{"compound": "B3 aluminum arsenide", "system": "C_{As}-V_{As} pair", "method": "r²SCAN", "(+2/0) charge transition level above the VBM [eV]": 0.37, "(0/-2) charge transition level above the VBM [eV]": 1.52}
{"compound": "MgGeTeO₆", "space_group": "P-31c", "system": "V_{O} center", "method": "r2SCAN with HSE06 band edges", "remark": "further charges may be stable", "number of unpaired spins in charge state +2": 0.00, "number of unpaired spins in charge state +1": 1, "number of unpaired spins in charge state 0": 0.00}
{"compound": "Ca3(BO3)2", "space_group": "R-3c", "system": "B vacancy", "method": "r2SCAN with HSE06 band edges", "emission FWHM at 300 K for electron capture in charge state -2 [eV]": 0.72}
{"compound": "Cr₅B₂P", "space_group": "I4/mcm", "system": "(001) facet, half a layer of P termination above 2 Cr", "method": "r²SCAN", "γ_surf [J/m^2]": 2.15}
{"compound": "ordered Cd₀.₅Zn₀.₅Te", "space_group": "Cm", "system": "Li_{Zn} center, at (0.49, 0, 0.49), Wyckoff 2a", "method": "DD-RSH-CAM", "remark": "further charges may be stable", "(+1/-1) charge transition level above the VBM [eV]": 0.05, "(+1/-1) charge transition level below the CBM [eV]": 2.20}
{"compound": "SnBa₃TeS₄", "space_group": "Cmcm", "system": "K_{Ba} center, Wyckoff position 8f (0, 0.35, 0.02)", "method": "r2SCAN+rVV10 with HSE06 band edges", "remark": "further charges may be stable", "E_ZPL (electron capture, initial charge 0) [eV]": 2.08, "lattice relaxation energy for electron capture by the 0 charge state [eV]": 0.83, "mean phonon energy Eph for capture of an electron by the 0 charge state [meV]": 12, "lower-bound estimate of the Huang–Rhys parameter S for electron trapping in charge state 0": 70.1, "classical energy barrier to non-radiative electron capture by the defect in charge state 0 [eV]": 0.47, "peak emission energy Eem for electron capture at charge 0 (if radiative) [eV]": 1.25}
{"compound": "InY₃O₆", "space_group": "R-3", "system": "Mg_{Y} center, under the most favorable growth conditions for the defect", "method": "r2SCAN with HSE06 band edges", "remark": "further charges may be stable", "formation energy for EF in the middle of the band gap [eV]": 0.92}
{"compound": "NbAg₃Se₂S₂", "space_group": "Cmm2", "system": "Pm_{Ag} center, growth environment most conducive to this defect, lattice site 4c (0.25, 0.25, 0.5)", "method": "r2SCAN+rVV10 with HSE06 band edges", "remark": "further charges may be stable", "formation energy (charge +2, Fermi level at VBM) [eV]": 1.74, "formation energy (charge +1, Fermi level at VBM) [eV]": 2.28, "formation energy (charge 0, Fermi level at VBM) [eV]": 3.54}
{"compound": "ordered Mg₀.₂₅Cd₀.₇₅Te", "space_group": "Amm2", "system": "Cd_{Te} center, Wyckoff position 4d (0, 0.25, 0.88)", "method": "r2SCAN+rVV10 with HSE06 band edges", "remark": "further charges may be stable", "number of unpaired spins in charge state +2": 0.00, "number of unpaired spins in charge state 0": 0.00, "number of unpaired spins in charge state -1": 1}
{"compound": "barium metasilicate", "space_group": "R-3m", "system": "P_{Si} center, 3b site (0, 0, 0.5), under growth conditions most favorable to the defect", "method": "r2SCAN with HSE06 band edges", "formation energy for EF in the middle of the band gap [eV]": 1.22}
{"compound": "alpha-quartz SiO2", "space_group": "P3221", "system": "C on Si's site next to N on O's site", "method": "HSE", "pairing energy (EF at midgap, positive = bound) [eV]": 0.70, "pairing energy (neutral pair from neutral constituents, positive = bound) [eV]": 0.84}
{"compound": "Cu2O", "space_group": "Pn-3m", "system": "Mg on Cu's site next to Zn on Cu's site", "method": "HSE", "remark": "the host may rearrange around Mg_Cu–Zn_Cu(0)", "pairing energy (Mg_{Cu} (q = 0) + Zn_{Cu} (q = 0) -> (Mg_{Cu}–Zn_{Cu}) (q = 0), positive = bound) [eV]": 1.31}